Computed values

According to DFT-r2SCAN, C_Si in 4H-silicon carbide (P6₃mc) (4H polytype, charge 0, on the Si site with 4 C at 1.88 to 1.89 Å) (remark: such values missed their lab check) has a defect-induced change in the 1s binding energy of one carbon atom 0.0 Å from the center of the defect (initial-state model, relative to the perfect crystal) of 3.60 eV, an initial-state C 1s core-level shift (CLS) in binding energy vs. pristine bulk, mean over 4 atoms 1.7 Å from the defect centre of 0.79 eV, a defect-induced change in the 1s binding energy of one carbon atom 3.2 Å from the center of the defect (initial-state model, relative to the perfect crystal) of -0.12 eV and an initial-state C 1s core-level shift (CLS) in binding energy vs. pristine bulk, mean over 2 atoms 4.7 Å from the defect centre of 0.11 eV.